[DFT (r2SCAN)] Hg2O (dimercury oxide) (Pn-3m), external pressure of 0.5 GPa: calculated band gap = 0.00 eV
[HSE06@PBE] Mg6S3SeTe2 (P3m1): calculated band gap = 2.12 eV